In-Ga-O in the amorphous phase (In:Ga at. ratio 3:1), O atom (bonded to 2 In and 1 Ga; 2.82 Å from the defect) at an O vacancy holding one H (charge +1; as H on metal; the missing O was bonded to 4 In; nearest metals In at 2.0 Å, In at 2.2 Å, In at 2.4 Å, In at 2.6 Å and In at 3.3 Å) | LAK on r²SCAN geometries (remark: such values missed their lab check; a learned potential made the glass) | ¹⁷O quadrupole coupling constant (C_Q): 3.42 MHz
lithium interstitial in amorphous TaB2, relaxation started from the biggest holes in the network, averaged over sites | r²SCAN (remark: a learned potential made the glass) | Bader charge of Li at rest: 0.82 e | atoms-in-molecules (AIM) volume of Li at its stable site: 2.5 Å³ | local magnetic moment of Li in the relaxed position: 0 Bohr magnetons | nearest-neighbor distance of Li in the relaxed structure: 2.02 angstrom
near-interfacial O_i defect in a heterostructure of a-Al2O3 on bixbyite In2O3(001), 0.0 Å into the amorphous Al2O3 from interface 2, bonded to 2 Al + 1 O at charge +2, bonded to 4 In at charge -2 | HISS (remark: one site in one model; a metastable level in HSE06; the same calculation in HSE06 missed its lab check) | (+1/0) charge-transition level measured from the valence-band top of bixbyite In2O3: 1.41 eV
monoclinic InGaZnO4 (indium gallium zinc oxide) [P2/m, No. 10], vacant In site next to a Mg atom occupying a Zn lattice site (VIn–MgZn), ordered-cation cell, In site, coordination number 6 (O), d_avg = 2.19 Å, M = 1 μB (q = -2), M = 0 μB (q = -3) | r²SCAN (remark: the same atoms are lower as another defect; the pair isn't bound at some charges; such values missed their lab check) | effective harmonic phonon energy of the q = -2 potential energy curve in the -2/-3 configuration coordinate diagram: 25 meV | Franck–Condon shift dFC in charge state -3, from the geometry of charge state -2: 0.43 eV | dimensionless Huang–Rhys coupling constant S for the defect relaxing in charge state -3 from its charge -2 geometry: 9.0 | effective harmonic phonon energy of the q = -3 potential energy curve in the -2/-3 configuration coordinate diagram: 32 meV | emission bandwidth at 0 K for electron capture by a center of charge -2: 0.38 eV
gaseous Ti(vinyl)(OMe)3, name: trimethoxo(vinyl)titanium | G0W0@ωB97X-D3(BJ)//ωB97X-D3(BJ) (remark: not checked against measurements) | binding energy of occupied level 13, counted from the highest, with levels of like energy grouped: 21.9 eV | binding energy of occupied level 14, counted from the highest, with levels of like energy grouped: 23.3 eV | binding energy of occupied level 15, counted from the highest, with levels of like energy grouped: 30.1 eV
rhombohedral LiNbO3 (lithium metaniobate) [R3c, No. 161], cleavage on the (10-11) plane, LiNbO3 structure type, corrugated cleavage plane, 0.60 Å interlock, both surfaces O-terminated | HSE06 on r²SCAN geometries (remark: not checked against measurements; may depend on the slab's thickness; the slab may have begun to change phase, so it may depend on the thickness) | Griffith work of fracture after relaxation in a 1×1 in-plane cell (both fracture surfaces together): 2.27 J/m2
the gas-phase ligand exchange ZrF4 + SiH(CH3)3 → ZrHF3 + SiF(CH3)3 | PW6B95-D3(BJ)//ωB97X-D3(BJ) (remark: not checked against measurements) | ΔH of reaction at 298 K: 66.1 kJ mol⁻¹
Al(C2H5)3Cl on the mixed aluminum/ruthenium-terminated RuAl (110) surface | rev-vdW-DF2 (remark: this method missed its lab check; a bond is so stretched that an adsorbate may be little more than its pieces; some starts fell apart, so it may be short-lived) | E_form using solid Al and CH4, HCl and H2 gases as references: 1.48 eV
amorphous Ga2O3, O atom (bonded to 3 Ga at 1.82 to 2.06 Å), defect-free, quenched sample 8 | HSE06 on r²SCAN geometries (remark: such values missed their lab check; a learned potential made the glass) | ¹⁷O quadrupole coupling constant (C_Q): 6.37 MHz
Ge_Si defect 5.4 Å beneath the Sc-terminated (010) surface of ScSi, b > a > c | BEEF-vdW on rescaled rev-vdW-DF2 geometries (remark: the same calculation in rev-vdW-DF2 missed its lab check on pure metals; run without spin, though it may be magnetic) | substitution energy of Ge for Si relative to bulk Ge and bulk Si: 0.12 eV
Al(Me-amd)(CH3)2 adsorbed on Rh(111), Me-amd: N,N'-dimethylacetamidinate | optB88-vdW//rev-vdW-DF2 (remark: the same calculation in rev-vdW-DF2 missed its lab check on binding energies; some starts fell apart, so it may be short-lived) | free energy of adsorption with harmonic vibrational contributions at 400 °C and 10 Pa: -0.12 eV
Cu diffusion within the Σ5 symmetric tilt grain boundary with (310) boundary plane and [001] tilt axis in fcc Al | GGA-PBEsol (remark: the same calculation in r2SCAN missed its lab check) | ΔE for moving the solute from its most stable bulk Al site to the segregation site (negative = downhill): -0.49 eV
F-substituted 2H-WSe2 (P63/mmc, 1% of Se replaced, N_F = 3.2×10²⁰ cm⁻³), no SOC, bulk layered, periodic neutral dopants at the undoped r2SCAN+rVV10 lattice constants, m site | TASK on r²SCAN+rVV10 geometries (remark: not checked against measurements; another form is close in energy, and other methods may prefer it) | EC at 0.25 of K→H minus E_CBM (undoped host): 0.186 eV | doping-induced change in the energy of the electron valley at 0.25 along the K→H line above the conduction band edge: -0.040 eV | energy separation of the K valence valley below the VBM in the pristine host: 0.222 eV | change in the K-point valence valley depth below the VBM due to doping: 0.003 eV
In-Ga-O in the amorphous phase (In:Ga at. ratio 1:2), O atom (bonded to 3 Ga; 2.19 Å from the defect) at an O vacancy (charge +2; the missing O was bonded to 3 Ga; nearest metals Ga at 1.9 Å, Ga at 2.1 Å, Ga at 2.4 Å, Ga at 3.1 Å and In at 3.3 Å) | HSE06 on r²SCAN geometries (remark: such values missed their lab check; a learned potential made the glass) | ¹⁷O quadrupole coupling constant (C_Q): 6.25 MHz
2H-aluminium nitride, Au atom occupying an Al lattice site (AuAl), N↑ − N↓ equivalent to 3 μB at q = +1 and 2 μB at q = 0 | r²SCAN (remark: this method missed its lab check) | (+/0) CTL above the VBM: 0.77 eV | (+/0) CTL below the CBM: 4.14 eV
(-111) surface of monoclinic ZrO2, originally clean, then Cl-substituted (O replaced by 2 Cl, 0.8 per nm²), recoil ejection of Cl from the surface, Cl knocked outward at 0° to the surface normal, starting 0.16 Å below the highest atom, 2 Cl-Zr bonds to the substrate, 1.33 nm² supercell at 0 K | r²SCAN (remark: not checked against measurements) | energy required to fully detach neutral Cl without re-optimisation of any atomic positions: 5.48 eV
bare TiN(100), surface Ti atom (bonded to H and 5 N; 0.1 Å above the adsorbate-free surface's top heavy atom) beside the adsorbed product of the step N2H4 → NHNH2* + H* (N2H4 dissociates at a bond to H), coverage 0.86 per nm² | r²SCAN+rVV10 (remark: the program warned about the relaxation's electronic state; the product may have lower forms) | Ti-H bond distance: 1.78 angstrom | minimum bond distance r_min(Ti–N): 2.11 angstrom | max. Ti-N bond distance: 2.21 angstrom
tetragonal TaAs (tantalum monoarsenide) [I41md, No. 109], free-standing 1.17 nm thick (001) film, asymmetric slab of 8 atomic layers, ordered F adlayer (8.4 atoms/nm²) on the Ta-terminated top surface, 300 K, transport along the lower-conductivity in-plane <100> direction | PBEsol + non-self-consistent spin-orbit coupling on rescaled r²SCAN geometries (remark: not checked against measurements) | ballistic electrical conductance per unit transverse length: 4.18 G₀/nm | ballistic conductance per unit area: 0.278 ×10¹⁵ S/m² | Sharvin conductance per unit area relative to the bulk value: 8.43 | σ/σ_bulk (same constant τ): 6.98
[Sc(SO4)(H2O)5]⁺(aq) + SO4²⁻(aq) ⇌ [Sc(SO4)2(H2O)4]⁻(aq) + H2O, ligand, in any protonation state: sulfate | LC-ωPBE-D3(BJ)/SMD//B3LYP-D4 with no outer waters (remark: the same calculation in ωB97M-V/SMD missed its lab check; the method's mean absolute error on like measurements is 10.4 log units) | log10 of the stability constant at 25 °C: 11.5
cluster of 4 Re atoms on the bare GaAs(110) surface, without surface reaction | GGA-PBEsol (remark: the same calculation in r2SCAN+rVV10 missed its lab check; may include a change of the surface itself; an atom lies within the surface; rests on an intact structure that is metastable against reacting with the surface; the flat form isn't level) | E(heaped or upright) − E(flat-lying): 0.61 eV
orthorhombic NiGe (nickel monogermanide) [Pnma, No. 62], MnP structure with b < a < c, under uniaxial tensile stress in the [100] direction | r²SCAN | minimum Ni–Ni distance at maximum stress among atoms that are neighbors in the unstrained crystal: 2.61 angstrom | maximum Ni-Ni distance at maximum stress among pairs that are neighbors at zero strain: 3.37 angstrom | minimum Ni–Ge distance at maximum stress among atoms that are neighbors in the unstrained crystal: 2.42 angstrom | length of the longest original Ni–Ge bond at the stress maximum: 2.53 angstrom
interstitial O near the interface of amorphous ZrO2 on amorphous Al2O3, 1.2 Å into the amorphous Al2O3 from interface 2, bonded to 1 Al + 1 O + 1 Zr at charge 0, bonded to 2 Al + 1 Zr at charge -2, Fermi level at the VBM of amorphous ZrO2, against O2 molecules | r²SCAN (remark: one site in one model; not checked against measurements) | defect formation energy E_f for q = 0: 0.49 eV | defect formation energy E_f for q = -1: 2.16 eV
unpassivated (110) face of rutile-structured TiO2, ordered monolayer of the alcohol C18H38O (R-OH → RO* + H*, R = octadecyl, H* on a surface anion), 2.61 molecules/nm², 1 per cell | rev-vdW-DF2 (remark: this kind of calculation missed its lab check; sensitive to the slab's thickness; such tilts were far too large) | θ_tilt of the chains (vs surface normal): 63 deg
V_N–O complex near the HfO2/GaN(0001) interface, at a depth of 1.5 Å in GaN, measured from interface 1 between its Ga face (0001) and HfO2 | r²SCAN (remark: one site in one model; the defect moves or rebonds away from this site; includes a wider rearrangement of the stack; not checked against measurements) | energy of reaction for passivation, with the atomic chemical potential fixed by O2 molecules and EF at the centre of the GaN band gap (negative if energy is released): -3.40 eV | passivation reaction energy (negative if exothermic) from H2O, releasing H2 (Fermi level at mid-gap of GaN): -0.91 eV